Computed values

VASP (PBE) predicts that 21 µm of 3C-BN, doped to 2e15 cm⁻³ has a breakdown voltage of 6560 V, an electric field for an electron ionisation coefficient of 10⁴ cm⁻¹ of 7.30 MV/cm and an ionization threshold energy of holes of 6.45 eV.
r2SCAN predicts that the (201) surface of La2MgPd2 [P4/mbm] has a γ$_{surf}$ of 0.9 J m⁻².
Our DFT code (LDA) gives Pb impurity in Ag at 500 °C and −1.5 GPa (remark: positive pressure is hydrostatic tension) an impurity–vacancy exchange barrier of 0.391 eV, a jump attempt frequency of 1.74 THz, an activation energy of diffusion of the solute of 1.66 eV and a base-10 logarithm of the solute diffusivity D in cm²/s of -12.89.
PBE predicts that a tetragonal Fe1 La2(101) slab [#136] (spin polarisation off) has a vacuum work function of 2.6 eV.
r2SCAN gives orthorhombic tantalum disilicide [#63] a mass density of 8.80 g/cm^3, an E$_{coh}$ of 6.02 eV atom⁻¹ and a Fermi-level density of states of 0.367 per eV per atom. Measurements on TaSi2 (C40, P6222) find a density of 9140 kg/m³, or 9.14 g/cm³.
PBE predicts that cubic In1 Th3 [#221] has a cell volume per atom of 30 A^3/atom.
VASP (PBEsol with hybrid band edges) predicts that GaAs containing 20% InAs, grown at 900 °C at an anion share of 0.65 and doped with beryllium (10^16.8 cm⁻³) and selenium (10^19.7 cm⁻³) (remark: an upper limit) has a decimal logarithm of the hole number density per cubic centimetre of 0.0000.
Our DFT code (PBEsol) gives HfO2: monoclinic HfO2 with 2 Ta added, and 2 Hf and 1 O removed, in charge state +2, structure b60bf2 an E − E$_{start}$ of -0.53 eV.
r²SCAN+rVV10 predicts that tetragonal lithium hydrogen sulfide [#129] has a mass density of 1.38 g/cm^3, an energy relative to the most stable decomposition products of 34 meV per atom and an E$_{coh}$ of 3.18 eV atom⁻¹. In experiments on LiHS (P42/mmc), the density is 1.38 g/cm³.
r²SCAN+rVV10 predicts that a trigonal lanthanum dihydride(0001) slab [#164] has a vacuum work function of 2.5 eV.
Our DFT code (rVV10) predicts that Cd-MOF-74 with Mg substituted at 3 of the six metal sites and N on the linker rings has a PH$_{3}$ binding energy (BE) of 70.3 kJ/mol, a CO$_{2}$ binding energy (BE) of 54.8 kJ/mol and a D$_{f}$ of 11 angstrom.
HSE06 gives hexagonal Cs1 Se2 Y1 [#194] a computed E$_{g}$^dir of 3.52 eV.